{"compound": "TaWSi4", "space_group": "C2/m", "system": "Nb substituting for W, 25% Nb", "method": "optB88-vdW", "density of states within about 0.4 eV of the Fermi level [states/eV per atom]": 0.256}
{"compound": "Ga3B3As5N", "space_group": "P31m", "method": "LDA", "calculated band gap [eV]": 1.03}
{"compound": "hexagonal ordered Hf0.5Zr0.5N", "space_group": "P-6m2, No. 187", "system": "(11-20) surface plane, 9.4 Å film", "method": "LDA", "work function [eV]": 4.04}
{"compound": "orthorhombic InGa5As6", "space_group": "Pmm2, No. 25", "system": "Si substituting for Ga (Si_Ga) (site 1 of 3), 1 in 10", "method": "PBEsol", "calculated gap between filled and empty levels [eV]": 0.000}
{"compound": "monoclinic Pb2SeSO6", "space_group": "Pm, No. 6", "method": "HSE06@PBE", "calculated band gap [eV]": 4.08}
{"compound": "monoclinic ordered HfSnSe1.5S2.5", "space_group": "Cm, No. 8", "system": "freestanding sheet, 2 layers", "method": "PBE+D3(BJ)", "mean distance to the nearest neighbour [Å]": 2.584, "height between the outermost atoms [Å]": 9.191, "mean spacing of the layers [Å]": 5.934}
{"compound": "AlBP2", "system": "freestanding sheet", "method": "PBE0@PBE", "calculated widest gap near the Fermi level [eV]": 3.186, "calculated gap between filled and empty levels [eV]": 3.186}
{"compound": "rhombohedral RuIr", "space_group": "R-3m, No. 166", "system": "(11-20) surface plane, 4.0 Å film", "method": "rev-vdW-DF2", "density of states within about 0.2 eV of the Fermi level [states/eV per atom]": 1.119}
{"compound": "monoclinic SnBiSbTe4", "space_group": "P21/m, No. 11", "method": "rev-vdW-DF2", "energy of formation [eV/atom]": -0.21}
{"compound": "monoclinic MnCdV2O7", "space_group": "C2, No. 5", "method": "LDA", "largest spin moment on one atom [μB]": 4.175}
{"compound": "Bi2Br2ClI3", "system": "sheet", "method": "HSE06@PBE", "remark": "doubtful", "ionization energy [eV]": 7.33}
{"compound": "AgAl5", "space_group": "C2/m", "system": "Zn substituting for Ag, 1 in 6", "method": "r²SCAN", "substitution energy [eV]": 0.15}
{"compound": "orthorhombic PtNiGeSi", "space_group": "Pmn21, No. 31", "system": "(100) surface plane, 7.1 Å film", "method": "PBEsol", "density of states within about 0.2 eV of the Fermi level [states/eV per atom]": 0.448}
{"compound": "rhombohedral yttrium orthoaluminate (YAlO3)", "space_group": "R-3, No. 148", "experimental value": "YAlO3 (perovskite structure, Pnma): longitudinal speed of sound = 8.12 km/s (polycrystal), transverse speed of sound = 4.57 km/s (polycrystal)", "method": "MACE-MPA-0 (machine-learned potential)", "elastic constant C44 [GPa]": 73.53, "Poisson's ratio (Hill average)": 0.320, "longitudinal speed of sound in a polycrystal [km/s]": 7.466, "transverse speed of sound in a polycrystal [km/s]": 3.842, "elastic Debye temperature [K]": 566.6}
{"compound": "orthorhombic TaTiO4", "space_group": "Cmmm, No. 65", "system": "(010) surface plane, 10.2 Å film", "method": "LDA", "net moment [μB/atom]": 0.10}
{"compound": "wurtzite BeTe", "space_group": "P63mc", "system": "As substituting for Te, 1 in 18", "method": "r²SCAN", "substitution energy [eV]": 1.28}